r2SCAN meta-GGA run on amorphous InGaZnO4 of low density (5.53 g/cm³), O atom (bonded to 1 In, 2 Ga and 1 Zn at 1.90 to 2.17 Å) (the higher in coupling of 2 such), defect-free, quenched sample 5 (remark: such values missed their lab check; a learned potential made the glass) finished: ¹⁷O quadrupole coupling C_Q (eQV_zz/h) = 2.40 MHz, quadrupolar asymmetry parameter ηQ = 0.34